{"formula": "Ta2Si", "sg": "I4/mcm", "case": "(111) surface", "xc": "r²SCAN", "work function Φ [eV]": 4.12}
{"formula": "SnCd2GeP4", "sg": "I-4", "xc": "r2SCANh", "remark": "without LO-TO splitting", "highest Γ-point phonon frequency [cm⁻¹]": 375}
{"formula": "CrHfB4 (10-11) surface", "sg": "P6/mmm", "xc": "r²SCAN", "work function Φ [eV]": 4.30}
{"formula": "MoYO3", "sg": "Pnma", "xc": "r2SCAN+U, at 300 K with vibrations", "vibrationally corrected r²SCAN+U equilibrium volume at room temperature [Å^3/atom]": 12.49}
{"formula": "NiCo6Ti", "sg": "Fm-3m", "xc": "r²SCAN", "formation enthalpy [eV/atom]": -0.02}
{"formula": "La2SrTe4", "sg": "I-42d", "xc": "HSE06, with r2SCAN's spin-orbit correction", "calculated absorber energy bandgap (Eg) in the photodiode [eV]": 1.64}
{"formula": "ZnMg4Se5", "sg": "R3m", "xc": "HSE", "calculated energy band gap [eV]": 3.02}
{"formula": "Mg2NbN3", "sg": "P21/c", "xc": "HSE", "calculated energy band gap [eV]": 2.29}